Simulation summary

Task: estimate the harmonic transition-state theory on RPBE//rev-vdW-DF2 result for the reaction Cu(hfac)(cod)* → Cu(cod)* + hfac* on Al-terminated θ-CuAl2(001) precovered with 21.9 Cu per nm² (1.83 nm² cell, cod: 1,5-cyclooctadiene, hfac: hexafluoroacetylacetonate) (remark: the saddle has no imaginary mode on a rigid slab; the surface itself rearranges; counts from the reactant's rearranged layer; the layer is metastable; an earlier saddle may be higher; may be too fast, as any rise to the separated fragments isn't counted).
Answer: log10 of the reactive sticking coefficient at 300 °C -10.1

Task: estimate the rev-vdW-DF2//r2SCAN+rVV10 result for initially bare Si0.5Ge0.5(100), with buckled dimers (p(2×2)), after adsorbing 8.2 Cl per nm² (1.23 nm² cell) (remark: a rebuilt layer, which a real surface needn't reach; one random arrangement of the alloy; r2SCAN+rVV10 missed its lab check on level shifts).
Answer: vacuum level shift relative to the unmodified surface, referenced to the electrostatic potential deep in the slab 0.51 eV

Q: What does optB88-vdW//rev-vdW-DF2 give for the reaction RuCp2(g) + 1/3 (CH3)3CNH2(g) → Ru(s) + 2 CpH(g) + 1/3 CH3CCH(g) + 1/3 HCN(g) (remark: this method missed its lab check, putting depositions too far uphill)?
A: The ΔrG at 300 °C, pi = 1 bar for every gas is 0.15 eV.

Q: What does HSE06 give for the beryllium–zinc complex (Be_Ga–Zn_Ga) in beta-Ga2O3 (space group #12) (ground-state structure at each charge state q) (remark: not checked against measurements)?
A: The (0/-) thermodynamic transition level above the valence band edge is 1.43 eV, the pressure derivative of the (0/-1) level position above the valence-band maximum is -26 meV/GPa and the rate of change with pressure of EC − ET for the (0/-1) level is 72 meV/GPa.

Task: estimate the PBE0-D3(BJ)//ωB97X-D3(BJ) result for an intermediate of the gas-phase ligand exchange Ir(hfac)(CO)2 + AlCl3 → IrCl(CO)2 + Al(hfac)Cl2 (singlet, with both the old and the new bonds; hfac: hexafluoroacetylacetonate) (remark: not checked against measurements).
Answer: ΔH(298 K) relative to separated reactants -91.1 kJ/mol

Q: What does r2SCAN give for AlNi (space group #221) (sheared along [001] on the (110) plane with hydrostatic pressure held at 4 GPa, remaining stresses relaxed, stress and strain referenced to the hydrostatically compressed crystal)?
A: The min. phonon freq. (14% shear strain, small-supercell q-points, excl. Γ acoustic modes, imaginary if < 0) is 2.46 THz and the min. phonon freq. (17.5% shear strain, small-supercell q-points, excl. Γ acoustic modes, imaginary if < 0) is 1.45 THz.

Task: estimate the r2SCAN on r2SCAN+rVV10 geometries result for an O atom (bonded to C, and to 3 La of the surface) of intact adsorbed Mo(CO)6 on clean hexagonal La2O3(0001) (surface coverage 0.83 nm⁻²) (remark: a bond of the surface opens).
Answer: net Bader charge of the oxygen atom in the ground state -1.33 e

Task: estimate the optB88-vdW//rev-vdW-DF2 result for the reaction NiCp(NO)* → Ni(NO)* + (Cp)* on Ni-terminated δ-Ni2Si(100) (axes b < a < c) precovered with 13.4 Si per nm² (1.05 nm² cell) (remark: the same calculation in rev-vdW-DF2 missed its lab check on clean surfaces' barriers; an adsorbed state may be short-lived; the barrier may be too high, as the path starts above the reactants' lowest state; the surface itself rearranges; DFT didn't follow the whole path).
Answer: activation energy from the adsorbed reactant 1.61 eV